At the r2SCAN+rVV10 level, the etch step (*Ge)(*GeH)GeI2 + HI(g) → (*Ge)GeI3 + *GeH2 (HI breaking the Ge-Ge chain bond; once the site has reacted with 1 HI) on (110) surface of germanium with every outermost atom terminated by a single hydrogen atom (1.36 nm² surface cell) (remark: other bonds change too; the saddle covers only a later part of the step; so low a frequency is only rough) shows a transition-state imaginary frequency ν‡ (lower limit) of 121 cm-1.

At the r2SCAN+rVV10 level, the etch step (*O)3Si(CH3) + HF(g) + NH3(g) → (*O)3SiF + CH4(g) + NH3(g) (HF replacing CH3, with NH3 as the proton's relay) on α-cristobalite SiO2(101) with 4.9 Si-CH3 per nm² (1.63 nm² cell) shows a transition-state imaginary frequency ν‡ (lower limit) of 814 cm-1.